LDA predicts that CuAu-ordered Ga0.5Al0.5N (P-4m2) has an energy relative to the Pmn21 phase of 6.98 meV/atom.

PBE predicts that HInO2 (Pnnm) (remark: doubtful: it includes the strain energy of another functional's geometry) has an energy relative to the Pmn21 phase of 2.59 meV/atom.